Within LAK on r²SCAN geometries, an O atom (bonded to 1 In, 1 Ga and 2 Zn; 3.38 Å from the defect) at interstitial H (charge +1; as a hydroxyl; nearest metals Ga at 2.4 Å, In at 2.6 Å, In at 2.6 Å, Zn at 2.7 Å and Zn at 2.9 Å) in amorphous indium gallium zinc oxide with an atomic ratio of In:Ga:Zn = 1:3:6 (remark: such values missed their lab check; a learned potential made the glass; the sign means little, as η is near 1) is found to have a C_Q(¹⁷O) of 3.42 MHz.